First-principles data

When the initial uptake of bis(cyclopentadienyl)ruthenium after the inhibitor bis(dimethylamino)dimethylsilane (100 Pa; a layer with a one-molecule gap in each cell wherever it stays, which leaves SiOCH with none) on pristine Ru(0001) against a methylated amorphous SiO₂ model of SiOCH bearing 2.8 Si-CH₃ and 1.4 OH groups per nm² (at 10 Pa precursor) is calculated with transition-state theory on r2SCAN+rVV10 (no better than guessing on published processes) (remark: this method missed its lab check on sticking probabilities; first steps on ideal surfaces, not a film's selectivity; one patch of a glass that a learned potential made; the slab may have a lower form; this approach missed its lab check on selectivity; uptake on Ru(0001) is rough; uptake on SiOCH may be too low), the log10 of the uptake rate ratio of Ru(0001) to SiOCH at 150 °C is 23.9, the log10 of the uptake rate ratio of Ru(0001) to SiOCH at 250 °C is 19.2 and the log10 of the uptake rate ratio of Ru(0001) to SiOCH at 350 °C is 16.1.